Simulation summary

Within HSE06 hybrid DFT, Sr3(BO3)2 (R-3c) is found to have a computed lowest direct bandgap of 6.45 eV. FeZrF6 (R-3) was studied in HSE06 hybrid DFT, where its computed lowest direct bandgap equals 3.91 eV and its computed band gap with SOC equals 3.87 eV. CaF2 (Fm-3m) was studied in HSE06 hybrid DFT, where its computed lowest direct bandgap equals 9.81 eV. In experiments on it, the smallest direct gap is 11.7 eV (fluorite, single crystal, Γ15-Γ1 interband transition, above exciton peak, reflection spectra). chalcopyrite LiGaTe2 (I-42d) was studied in r²SCAN+rVV10, where its computed lowest direct bandgap equals 2.23 eV. In the lab, it shows a band gap of 2.31 eV (chalcopyrite).